Calculated properties

Calculations on Mg2PdIn (P4/mmm, tetragonal) with r²SCAN-L (remark: doubtful: the cell and its end members may not have kept one structure) yield an enthalpy of mixing ΔH_mix from the Pm-3m end members Pd3In and Mg3In of -162.7 meV/atom.